r2SCAN+U run on MnLu2BaO5 in No. 62, temperature: 300 (remark: without scattering by spins) finished: phonon thermal conductivity κph in the direction where it is highest, from the Boltzmann equation with r2SCAN+U at 300 K = 4.25 W/(m K), directionally averaged isotopically pure lattice thermal conductivity κ_lat at 300 K from the Boltzmann transport equation with r²SCAN+U = 3.67 W/(m K), BTE-calculated LTC along the a axis at 300 K using r2SCAN+U = 3.36 W/(m K), lattice thermal conductivity along the b axis at 300 K (BTE, r2SCAN+U) = 4.25 W/(m K), κph ∥ c (300 K, BTE, r2SCAN with Hubbard U) = 3.35 W/(m K)
r2SCAN+U run on MgNiMnF6 in P-421m, temperature: 300 (remark: without scattering by spins) finished: phonon thermal conductivity κph in the direction where it is highest, from the Boltzmann equation with r2SCAN+U at 300 K = 8.38 W/(m K), directionally averaged isotopically pure lattice thermal conductivity κ_lat at 300 K from the Boltzmann transport equation with r²SCAN+U = 7.35 W/(m K), BTE-calculated LTC along the a axis at 300 K using r2SCAN+U = 6.78 W/(m K), lattice thermal conductivity along the b axis at 300 K (BTE, r2SCAN+U) = 6.78 W/(m K), κph ∥ c (300 K, BTE, r2SCAN with Hubbard U) = 8.38 W/(m K)
r2SCAN+U run on VMg3O4 in No. 166, temperature: 300 (remark: without scattering by spins) finished: phonon thermal conductivity κph in the direction where it is highest, from the Boltzmann equation with r2SCAN+U at 300 K = 32.39 W/(m K), directionally averaged isotopically pure lattice thermal conductivity κ_lat at 300 K from the Boltzmann transport equation with r²SCAN+U = 30.92 W/(m K), BTE-calculated LTC along the a axis at 300 K using r2SCAN+U = 32.39 W/(m K), lattice thermal conductivity along the b axis at 300 K (BTE, r2SCAN+U) = 32.39 W/(m K), κph ∥ c (300 K, BTE, r2SCAN with Hubbard U) = 20.78 W/(m K)
r2SCAN+U run on TiPtO4 in No. 65, temperature: 300 finished: phonon thermal conductivity κph in the direction where it is highest, from the Boltzmann equation with r2SCAN+U at 300 K = 48.72 W/(m K), directionally averaged isotopically pure lattice thermal conductivity κ_lat at 300 K from the Boltzmann transport equation with r²SCAN+U = 29.60 W/(m K), r2SCAN+U BTE 4ph share of heat-carrying phonon scattering at T = 300 K = 5.7 %, r2SCAN+U BTE phonon MFP at 50% thermal conductivity accumulation at 300 K = 54.5 nm, BTE-calculated LTC along the a axis at 300 K using r2SCAN+U = 19.48 W/(m K), lattice thermal conductivity along the b axis at 300 K (BTE, r2SCAN+U) = 19.86 W/(m K)
r2SCAN+U run on Cu2BaO4 in No. 128, temperature: 300 finished: phonon thermal conductivity κph in the direction where it is highest, from the Boltzmann equation with r2SCAN+U at 300 K = 27.49 W/(m K), directionally averaged isotopically pure lattice thermal conductivity κ_lat at 300 K from the Boltzmann transport equation with r²SCAN+U = 11.61 W/(m K), r2SCAN+U BTE 4ph share of heat-carrying phonon scattering at T = 300 K = 14.6 %, r2SCAN+U BTE phonon MFP at 50% thermal conductivity accumulation at 300 K = 19.5 nm, BTE-calculated LTC along the a axis at 300 K using r2SCAN+U = 3.22 W/(m K), lattice thermal conductivity along the b axis at 300 K (BTE, r2SCAN+U) = 3.22 W/(m K)
r2SCAN+U run on V4CdO9 in No. 85, temperature: 300 (remark: without scattering by spins) finished: phonon thermal conductivity κph in the direction where it is highest, from the Boltzmann equation with r2SCAN+U at 300 K = 5.48 W/(m K), directionally averaged isotopically pure lattice thermal conductivity κ_lat at 300 K from the Boltzmann transport equation with r²SCAN+U = 4.73 W/(m K), BTE-calculated LTC along the a axis at 300 K using r2SCAN+U = 5.48 W/(m K), lattice thermal conductivity along the b axis at 300 K (BTE, r2SCAN+U) = 5.48 W/(m K), κph ∥ c (300 K, BTE, r2SCAN with Hubbard U) = 3.10 W/(m K)
r2SCAN+U run on monoclinic Ti2La2O7, temperature: 300 finished: phonon thermal conductivity κph in the direction where it is highest, from the Boltzmann equation with r2SCAN+U at 300 K = 2.40 W/(m K), directionally averaged isotopically pure lattice thermal conductivity κ_lat at 300 K from the Boltzmann transport equation with r²SCAN+U = 1.95 W/(m K), r2SCAN+U BTE 4ph share of heat-carrying phonon scattering at T = 300 K = 8.2 %, r2SCAN+U BTE phonon MFP at 50% thermal conductivity accumulation at 300 K = 11.0 nm, BTE-calculated LTC along the a axis at 300 K using r2SCAN+U = 2.40 W/(m K), lattice thermal conductivity along the b axis at 300 K (BTE, r2SCAN+U) = 2.22 W/(m K)
r2SCAN+U run on AuCoO2 in No. 166, temperature: 300 finished: phonon thermal conductivity κph in the direction where it is highest, from the Boltzmann equation with r2SCAN+U at 300 K = 86.03 W/(m K), directionally averaged isotopically pure lattice thermal conductivity κ_lat at 300 K from the Boltzmann transport equation with r²SCAN+U = 72.91 W/(m K), r2SCAN+U BTE 4ph share of heat-carrying phonon scattering at T = 300 K = 9.6 %, r2SCAN+U BTE phonon MFP at 50% thermal conductivity accumulation at 300 K = 99.8 nm, BTE-calculated LTC along the a axis at 300 K using r2SCAN+U = 86.03 W/(m K), lattice thermal conductivity along the b axis at 300 K (BTE, r2SCAN+U) = 86.03 W/(m K)
r2SCAN+U run on Cu2SiO4 in No. 141, temperature: 300 (remark: without scattering by spins) finished: phonon thermal conductivity κph in the direction where it is highest, from the Boltzmann equation with r2SCAN+U at 300 K = 26.19 W/(m K), directionally averaged isotopically pure lattice thermal conductivity κ_lat at 300 K from the Boltzmann transport equation with r²SCAN+U = 19.75 W/(m K), BTE-calculated LTC along the a axis at 300 K using r2SCAN+U = 26.19 W/(m K), lattice thermal conductivity along the b axis at 300 K (BTE, r2SCAN+U) = 26.19 W/(m K), κph ∥ c (300 K, BTE, r2SCAN with Hubbard U) = 5.83 W/(m K)
r2SCAN+U run on Cs2Ni2Se3O12 in No. 198, temperature: 300 (remark: without scattering by spins) finished: phonon thermal conductivity κph in the direction where it is highest, from the Boltzmann equation with r2SCAN+U at 300 K = 1.16 W/(m K), directionally averaged isotopically pure lattice thermal conductivity κ_lat at 300 K from the Boltzmann transport equation with r²SCAN+U = 1.16 W/(m K), BTE-calculated LTC along the a axis at 300 K using r2SCAN+U = 1.16 W/(m K), lattice thermal conductivity along the b axis at 300 K (BTE, r2SCAN+U) = 1.16 W/(m K), κph ∥ c (300 K, BTE, r2SCAN with Hubbard U) = 1.16 W/(m K)
r2SCAN+U run on NiMgO2 in No. 166, temperature: 300 (remark: without scattering by spins) finished: phonon thermal conductivity κph in the direction where it is highest, from the Boltzmann equation with r2SCAN+U at 300 K = 26.81 W/(m K), directionally averaged isotopically pure lattice thermal conductivity κ_lat at 300 K from the Boltzmann transport equation with r²SCAN+U = 26.67 W/(m K), BTE-calculated LTC along the a axis at 300 K using r2SCAN+U = 26.81 W/(m K), lattice thermal conductivity along the b axis at 300 K (BTE, r2SCAN+U) = 26.81 W/(m K), κph ∥ c (300 K, BTE, r2SCAN with Hubbard U) = 21.80 W/(m K)
r2SCAN+U run on delafossite InCuO2 in No. 166, temperature: 300 finished: phonon thermal conductivity κph in the direction where it is highest, from the Boltzmann equation with r2SCAN+U at 300 K = 38.21 W/(m K), directionally averaged isotopically pure lattice thermal conductivity κ_lat at 300 K from the Boltzmann transport equation with r²SCAN+U = 31.34 W/(m K), r2SCAN+U BTE 4ph share of heat-carrying phonon scattering at T = 300 K = 11.5 %, r2SCAN+U BTE phonon MFP at 50% thermal conductivity accumulation at 300 K = 171.9 nm, BTE-calculated LTC along the a axis at 300 K using r2SCAN+U = 26.80 W/(m K), lattice thermal conductivity along the b axis at 300 K (BTE, r2SCAN+U) = 26.80 W/(m K)
r2SCAN+U run on Na3Ga2V3O12 in C2/c, temperature: 300 finished: phonon thermal conductivity κph in the direction where it is highest, from the Boltzmann equation with r2SCAN+U at 300 K = 1.84 W/(m K), directionally averaged isotopically pure lattice thermal conductivity κ_lat at 300 K from the Boltzmann transport equation with r²SCAN+U = 1.50 W/(m K), r2SCAN+U BTE 4ph share of heat-carrying phonon scattering at T = 300 K = 17.7 %, r2SCAN+U BTE phonon MFP at 50% thermal conductivity accumulation at 300 K = 2.8 nm, BTE-calculated LTC along the a axis at 300 K using r2SCAN+U = 1.28 W/(m K), lattice thermal conductivity along the b axis at 300 K (BTE, r2SCAN+U) = 1.37 W/(m K)
r2SCAN+U run on Ni5Ba6O15 in No. 155, temperature: 300 (remark: without scattering by spins) finished: phonon thermal conductivity κph in the direction where it is highest, from the Boltzmann equation with r2SCAN+U at 300 K = 2.55 W/(m K), directionally averaged isotopically pure lattice thermal conductivity κ_lat at 300 K from the Boltzmann transport equation with r²SCAN+U = 2.14 W/(m K), BTE-calculated LTC along the a axis at 300 K using r2SCAN+U = 1.92 W/(m K), lattice thermal conductivity along the b axis at 300 K (BTE, r2SCAN+U) = 1.92 W/(m K), κph ∥ c (300 K, BTE, r2SCAN with Hubbard U) = 2.55 W/(m K)
r2SCAN+U run on V3Ni2BiNa2O12 in No. 142, temperature: 300 (remark: without scattering by spins) finished: phonon thermal conductivity κph in the direction where it is highest, from the Boltzmann equation with r2SCAN+U at 300 K = 1.54 W/(m K), directionally averaged isotopically pure lattice thermal conductivity κ_lat at 300 K from the Boltzmann transport equation with r²SCAN+U = 1.50 W/(m K), BTE-calculated LTC along the a axis at 300 K using r2SCAN+U = 1.54 W/(m K), lattice thermal conductivity along the b axis at 300 K (BTE, r2SCAN+U) = 1.54 W/(m K), κph ∥ c (300 K, BTE, r2SCAN with Hubbard U) = 1.42 W/(m K)
r2SCAN+U run on AlMnLiF6 in No. 150, temperature: 300 (remark: without scattering by spins) finished: phonon thermal conductivity κph in the direction where it is highest, from the Boltzmann equation with r2SCAN+U at 300 K = 3.19 W/(m K), directionally averaged isotopically pure lattice thermal conductivity κ_lat at 300 K from the Boltzmann transport equation with r²SCAN+U = 2.99 W/(m K), BTE-calculated LTC along the a axis at 300 K using r2SCAN+U = 2.88 W/(m K), lattice thermal conductivity along the b axis at 300 K (BTE, r2SCAN+U) = 2.88 W/(m K), κph ∥ c (300 K, BTE, r2SCAN with Hubbard U) = 3.19 W/(m K)